* cesium praseodymium promethium sulfide (Cs3Pr2PmS6) (space group C2/m, no. 12), Mg_Pr defect: hybrid DFT (HSE06) (remark: 4f levels left out) (3+/+) thermodynamic transition level above the valence band edge 0.69 eV, (3+/+) thermodynamic transition level below the conduction band edge 2.32 eV, (+/-) thermodynamic transition level above the valence band edge 0.99 eV, (+/-) thermodynamic transition level below the conduction band edge 2.02 eV
* ilmenite-type ZnGeO3 (space group R-3, no. 148), Al_Zn defect: r2SCAN with HSE06 band edges (+/0) thermodynamic transition level above the valence band edge 4.40 eV, (+/0) thermodynamic transition level below the conduction band edge 0.02 eV
* BaMg5As4 (space group P-3m1), interstitial Ba: hybrid DFT (HSE06) (remark: further charges may be stable) (2+/+) thermodynamic transition level above the valence band edge 1.32 eV, (2+/+) thermodynamic transition level below the conduction band edge 0.06 eV, (+/0) thermodynamic transition level above the valence band edge 1.37 eV, (+/0) thermodynamic transition level below the conduction band edge 0.02 eV
* CdIn4As4S (space group R3m, no. 160), H_i defect: r2SCAN+rVV10 with HSE06 band edges (+/0) thermodynamic transition level above the valence band edge 0.47 eV, (+/0) thermodynamic transition level below the conduction band edge 0.00 eV
* BaBe2Si2O7 (space group Pmn21), interstitial O: r2SCAN with HSE06 band edges (-/2-) thermodynamic transition level above the valence band edge 3.51 eV, (-/2-) thermodynamic transition level below the conduction band edge 4.13 eV
* M'-LuTaO4, Lu_Ta defect: r2SCAN with HSE06 band edges (remark: further charges may be stable) (-/2-) thermodynamic transition level above the valence band edge 1.75 eV, (-/2-) thermodynamic transition level below the conduction band edge 4.00 eV
* olivine Mg2GeO4, H_i defect: DD-RSH-CAM (+/-) thermodynamic transition level above the valence band edge 5.90 eV, (+/-) thermodynamic transition level below the conduction band edge 1.72 eV
* calcium magnesium arsenide (Ca2MgAs2) (space group Cmc2_1, no. 36), Vac_As defect, Wyckoff position 4a (0, 0.18, 0.75): hybrid DFT (HSE06) (2+/+) thermodynamic transition level above the valence band edge 0.31 eV, (2+/+) thermodynamic transition level below the conduction band edge 1.58 eV, (+/0) thermodynamic transition level above the valence band edge 1.78 eV, (+/0) thermodynamic transition level below the conduction band edge 0.12 eV
* magnesium molybdenum nitride (MgMoN2) (space group P6_3/mmc, no. 194), Vac_N defect: DD-RSH-CAM (+/0) thermodynamic transition level above the valence band edge 0.18 eV, (+/0) thermodynamic transition level below the conduction band edge 1.08 eV, (0/-) thermodynamic transition level above the valence band edge 0.51 eV, (0/-) thermodynamic transition level below the conduction band edge 0.75 eV
* tetragonal SrHfO3 (space group I4/mcm), Sr vacancy: hybrid DFT (HSE06) (remark: The perfect crystal gains by a distortion that a defect or a carrier set off in another calculation, so it is probably unstable at 0 K, and these numbers are for the undistorted form) (0/-) thermodynamic transition level above the valence band edge 0.64 eV, (0/-) thermodynamic transition level below the conduction band edge 5.08 eV, (-/2-) thermodynamic transition level above the valence band edge 0.73 eV, (-/2-) thermodynamic transition level below the conduction band edge 4.99 eV
* ordered Ga0.75Al0.25Sb (space group P-43m, no. 215), Mg_Ga defect: r2SCAN+rVV10 with HSE06 band edges (0/-) thermodynamic transition level above the valence band edge 0.02 eV, (0/-) thermodynamic transition level below the conduction band edge 1.04 eV
* strontium sulfide (SrS2) (space group I4/mcm, no. 140), F_S defect: DD-RSH-CAM (remark: further charges may be stable) (0/-) thermodynamic transition level above the valence band edge 0.52 eV, (0/-) thermodynamic transition level below the conduction band edge 2.48 eV
* berlinite (AlPO4) (space group P3121), Cl on O's site, site 6c at 0.16 0.74 0.78: hybrid DFT (HSE06) (+/-) thermodynamic transition level above the valence band edge 5.09 eV, (+/-) thermodynamic transition level below the conduction band edge 2.62 eV
* hexagonal perovskite Ba3MgSb2O9, Vac_O defect, Wyckoff site 6h, x = 0.52, y = 0.04, z = 0.25: DD-RSH-CAM (remark: further charges may be stable) (2+/0) thermodynamic transition level above the valence band edge 3.97 eV, (2+/0) thermodynamic transition level below the conduction band edge 2.48 eV, (0/2-) thermodynamic transition level above the valence band edge 5.29 eV, (0/2-) thermodynamic transition level below the conduction band edge 1.16 eV
* zirconium oxide (ZrO2) (space group P4_2/nmc, no. 137), Pd_Zr defect: hybrid DFT (HSE06) (4+/3+) thermodynamic transition level above the valence band edge 0.57 eV, (4+/3+) thermodynamic transition level below the conduction band edge 5.14 eV, (0/2-) thermodynamic transition level above the valence band edge 2.47 eV, (0/2-) thermodynamic transition level below the conduction band edge 3.25 eV, (2-/3-) thermodynamic transition level above the valence band edge 3.82 eV, (2-/3-) thermodynamic transition level below the conduction band edge 1.89 eV
* ordered ZnSn0.5Si0.5N2 (space group Pmn2_1, no. 31), Vac_Zn defect: r2SCAN with HSE06 band edges (-/2-) thermodynamic transition level above the valence band edge 1.28 eV, (-/2-) thermodynamic transition level below the conduction band edge 1.27 eV
* Ca2Ge3O8 (space group C2/m), Ca on Ge's site, site 4h at 0 0.26 0.5: DD-RSH-CAM (remark: further charges may be stable) (-/2-) thermodynamic transition level above the valence band edge 2.85 eV, (-/2-) thermodynamic transition level below the conduction band edge 4.01 eV
* titanium rhodium iridium arsenide (Ti2RhIrAs2) (space group Pm, no. 6), C_As defect, at (0.12, 0.5, 0.88) on the 1b Wyckoff position: r2SCAN with HSE06 band edges (remark: further charges may be stable) (+/-) thermodynamic transition level above the valence band edge 0.34 eV, (+/-) thermodynamic transition level below the conduction band edge 1.38 eV
* 2H-WS2 (space group P63/mmc), S vacancy: r2SCAN+rVV10 with HSE06 band edges (0/-) thermodynamic transition level above the valence band edge 1.23 eV, (0/-) thermodynamic transition level below the conduction band edge 0.43 eV
* CaAl2Te4 (space group P4/nbm), Mg on Al's site, site 2d at 0.75 0.25 0.5: r2SCAN+rVV10 with HSE06 band edges (remark: further charges may be stable) (0/-) thermodynamic transition level above the valence band edge 0.10 eV, (0/-) thermodynamic transition level below the conduction band edge 1.88 eV
* Al5C3N (space group P6_3/mmc, no. 194), N_Al defect, 4f site at (1/3, 2/3, 0.05): DD-RSH-CAM (remark: further charges may be stable) (0/3-) thermodynamic transition level above the valence band edge 1.86 eV, (0/3-) thermodynamic transition level below the conduction band edge 0.71 eV, (3-/4-) thermodynamic transition level above the valence band edge 1.89 eV, (3-/4-) thermodynamic transition level below the conduction band edge 0.69 eV
* Bi2Se2S (space group Pnma), F on S's site: hybrid DFT (HSE06) (remark: further charges may be stable) (+/-) thermodynamic transition level above the valence band edge 1.50 eV, (+/-) thermodynamic transition level below the conduction band edge 0.04 eV
* Ba2Y(CO3)2F3 (space group Pbcn), Mg on Y's site: hybrid DFT (HSE06) (remark: further charges may be stable) (0/-) thermodynamic transition level above the valence band edge 1.07 eV, (0/-) thermodynamic transition level below the conduction band edge 6.29 eV
* calcium tin fluoride (CaSn2F6) (space group P-1, no. 2), F_i defect: r2SCAN+rVV10 with HSE06 band edges (+/-) thermodynamic transition level above the valence band edge 1.94 eV, (+/-) thermodynamic transition level below the conduction band edge 2.36 eV
* silver indium tungsten oxide (AgInW2O8) (space group P2/c, no. 13), F_O defect, 4g site at (0.37, 0.4, 0.45): hybrid DFT (HSE06) (remark: further charges may be stable) (+/0) thermodynamic transition level above the valence band edge 2.70 eV, (+/0) thermodynamic transition level below the conduction band edge 0.82 eV
* cadmium zinc selenide (Cd2ZnSe3) (space group Imm2, no. 44), Al_Zn defect: hybrid DFT (HSE06) (+/0) thermodynamic transition level above the valence band edge 1.69 eV, (+/0) thermodynamic transition level below the conduction band edge 0.02 eV
* CuGa3As2Te2 (space group P-4m2), Te on As's site: r2SCAN+rVV10 with HSE06 band edges (+/0) thermodynamic transition level above the valence band edge 0.92 eV, (+/0) thermodynamic transition level below the conduction band edge 0.01 eV
* erbium magnesium selenide (Er2MgSe4) (space group Fd-3m, no. 227), Er_i defect: DD-RSH-CAM (remark: further charges may be stable; 4f levels left out) (3+/2+) thermodynamic transition level above the valence band edge 1.98 eV, (3+/2+) thermodynamic transition level below the conduction band edge 0.65 eV, (2+/+) thermodynamic transition level above the valence band edge 2.32 eV, (2+/+) thermodynamic transition level below the conduction band edge 0.31 eV, (+/0) thermodynamic transition level above the valence band edge 2.60 eV, (+/0) thermodynamic transition level below the conduction band edge 0.03 eV
* copper mercury aluminum sulfide (CuHg2AlS4) (space group I-4, no. 82), Vac_S defect: r2SCAN with HSE06 band edges (remark: further charges may be stable) (2+/0) thermodynamic transition level above the valence band edge 0.46 eV, (2+/0) thermodynamic transition level below the conduction band edge 0.87 eV
* Ca-Pb compound Ca2Pb (space group Pnma, no. 62), Vac_Pb defect: r2SCAN with HSE06 band edges (+/0) thermodynamic transition level above the valence band edge 0.21 eV, (+/0) thermodynamic transition level below the conduction band edge 0.15 eV
* 2H delafossite AgCoO2, Ni_Co defect: hybrid DFT (HSE06) (+/0) thermodynamic transition level above the valence band edge 0.57 eV, (+/0) thermodynamic transition level below the conduction band edge 2.20 eV, (0/-) thermodynamic transition level above the valence band edge 1.32 eV, (0/-) thermodynamic transition level below the conduction band edge 1.44 eV
* zinc oxide (ZnO), Vac_O defect: hybrid DFT (HSE06) (remark: further charges may be stable) (2+/0) thermodynamic transition level above the valence band edge 1.51 eV, (2+/0) thermodynamic transition level below the conduction band edge 1.02 eV